Within r2SCAN on HSE06 geometries, a P substitutional on Si complexed with a N substitutional on O in alpha-quartz silica (charge -1, spin 1/2, about C1 symmetry, nucleus: O with 1 Si at 1.60 Å and 1 P at 1.71 Å, 1.71 Å from the atom with the most spin) (remark: this charge is never the stable one) is found to have an oxygen-17 quadrupole coupling constant (QCC) of -5.39 MHz and a site spin magnetisation (Voronoi-cell integration) of 0.176 electrons.